Calculated properties

Compound; Method; Ground-state charge for electron chemical potential at midgap [e]; Highest stable charge state [e]; Minimum stable charge state [e]
Zr on W's site beside O on Se's site in free-standing monolayer 2H-WSe2; HSE06; -1; 0.00; -2